SrAg2GeS4 (I222) was studied in r²SCAN+rVV10, where its net magnetic moment equals 0.00 μB per atom. Within DFT (r2SCAN), LiGdCl4 (I41/a) (remark: the magnetic order is undecided) is found to have a net magnetic moment of 1.17 μB per atom. Sn4Se3S (Pmn21) was studied in r²SCAN+rVV10, where its net magnetic moment equals 0.00 μB per atom. Ni24Pt5 (I-43m) was studied in DFT (r2SCAN), where its net magnetic moment equals 0.67 μB per atom. Ti3SnN (Cmcm) was studied in DFT (r2SCAN), where its net magnetic moment equals 0.00 μB per atom. V3AsN (Cmcm) was studied in DFT (r2SCAN), where its net magnetic moment equals 0.00 μB per atom. Within r²SCAN+D4, ScAsTe (Pnma) is found to have a net magnetic moment of 0.00 μB per atom. Within r²SCAN+U, CuZnMoO5 (C2/m) is found to have a net magnetic moment of 0.00 μB per atom. Ag3PSe4 (Pmn2_1) was studied in r²SCAN+rVV10, where its net magnetic moment equals 0.00 μB per atom. Within r²SCAN+rVV10, KLiHgTe2 (I-4m2) is found to have a net magnetic moment of 0.00 μB per atom. Within DFT (r2SCAN), Heusler Fe2TiAl is found to have a net magnetic moment of 0.29 μB per atom. Experiment gives Fe2TiAl (phase not stated) a saturation moment per atom of 0.0275 μB (4.2 K). Within DFT (r2SCAN), Fe2RhGe (F-43m) is found to have a net magnetic moment of 1.36 μB per atom.